Calculated properties

Q: What does MS-B86bl give for the (110) face of Ge₄LaNi₂Y (Amm2) (5.9 Å film) (remark: doubtful: it includes the strain energy of another functional's geometry)?
A: The surface energy γ is 1.17 J/m^2.

Task: estimate the r2SCAN result for the (101) face of Sc₄Zn (I4/mmm) (12.7 Å film).
Answer: surface energy γ 1.51 J/m^2

Q: What does BLYP give for the (100) face of AgMgSr₆ (I4/mmm) (11.4 Å film) (remark: doubtful: it includes the strain energy of another functional's geometry)?
A: The surface energy γ is 0.39 J/m^2.

Q: What does r2SCAN give for the (11-20) surface of V2Mn3CoSi2 (R3m) (7.9 Å film) (remark: doubtful)?
A: The surface energy γ is 2.42 J/m^2.

Q: What does PET-OMat-S (machine-learned potential) give for the (100) surface of GdCo2B2C (I4/mmm) (7.0 Å film)?
A: The surface energy γ is 2.14 J/m^2.

Task: estimate the PET-MAD-S 1.6 (machine-learned potential) result for the (100) face of AlFrGe (P4/nmm) (10.8 Å film).
Answer: surface energy γ 0.34 J/m^2

Task: estimate the LDA result for the (110) face of NiTiZr₂ (P4mm) (8.7 Å film) (remark: doubtful: it includes the strain energy of another functional's geometry).
Answer: surface energy γ 1.86 J/m^2

Task: estimate the PBEsol result for the (100) face of N₄NbTaTi₂ (I4/mmm) (4.3 Å film).
Answer: surface energy γ 1.42 J/m^2

Q: What does MACE-MPA-0 (machine-learned potential) give for the (100) face of NiV₈ (I4/mmm) (13.0 Å film)?
A: The surface energy γ is 2.90 J/m^2.

Task: estimate the HSE06 result for the (100) face of PdPt₃V₂ (Cmmm) (7.7 Å film) (remark: doubtful: it includes the strain energy of another functional's geometry).
Answer: surface energy γ 2.26 J/m^2

Task: estimate the PBEsol result for the (11-20) surface of HfNiP (P63/mmc) (7.4 Å film).
Answer: surface energy γ 2.35 J/m^2

Q: What does r2SCAN give for the (311) surface of AuIn2 (Fm-3m) (9.9 Å film)?
A: The surface energy γ is 0.80 J/m^2.